Computed values

r²SCAN+rVV10 run on Ga dangling bond with two As and one O back-bond near the Al₂O₃/Ga-terminated GaAs(001) interface, 0.5 Å into the GaAs from interface 2, the lower cation-terminated (001) face of GaAs against Al2O3, total charge 0, reaction: Ga• + NH3 → Ga-NH2 + H (remark: one path at one site in one model; the released atom ends up bonded, not free; not checked against measurements) finished: energy of the transition state with respect to the neutral dangling bond plus free NH₃ = 0.74 eV, EFS − E(DB⁰) − E(NH₃, gas) = 0.35 eV
r²SCAN+rVV10 run on silicon dangling bond with two N neighbors and one O neighbor, near the interface between Si(001) and Si₂N₂O, 3.4 Å into the amorphous Si2N2O from interface 2, total charge 0, reaction: Si• + NH3 → Si-NH2 + H (remark: one path at one site in one model; the bonds that change differ from those named; the released atom ends up bonded, not free; not checked against measurements) finished: energy of the transition state with respect to the neutral dangling bond plus free NH₃ = 1.28 eV, EFS − E(DB⁰) − E(NH₃, gas) = 0.02 eV